DFT results

| Compound | Symmetry | Case | Theory | Atomic volume [A^3/atom] |
|---|---|---|---|---|
| Cs4PtCN2 | C2/m | no spin | r²SCAN | 34.5 |
| MnAgZn | Pnma | - | r²SCAN | 15.6 |
| Ca3Pd intermetallic | Pnma | - | r²SCAN | 31.5 |
| PuNb2Si2Sb2 | I4/mmm | - | GGA-PBE | 20.2 |
| copper palladium chromium sulfide (CuPdCr4S8) | F-43m | - | r²SCAN | 17.4 |
| Hf2Rh2Sn intermetallic | P4/mbm | NSP calculation | r²SCAN | 18.3 |
| Cs2SnF6 (cesium hexafluorostannate) | P-3m1 | - | r2SCAN+rVV10 | 18.6 |
| K2CuIO6 | Fm-3m | - | r2SCAN+rVV10 | 12.1 |
| Pt5C2O2Cl10 | P1 | - | r2SCAN+D4 | 22.9 |
| Sr2Ag9Ga8 intermetallic | R-3m | - | r²SCAN | 19.1 |
| MnOCl2 | Immm | - | r2SCAN+U+rVV10 | 17.1 |
| ThCr2Si2-type SrCo2Si2 | - | NSP calculation | r²SCAN | 16.5 |
| LaPt2Be2 intermetallic | I4/mmm | - | r²SCAN | 16.8 |
| Be2AlCN | R3m | - | r2SCAN+rVV10 | 8.5 |
| MnI2·2H2O | Pmmm | - | r2SCAN+rVV10 | 22.3 |
| Sm2SF4 | R-3m | - | GGA-PBE | 14.9 |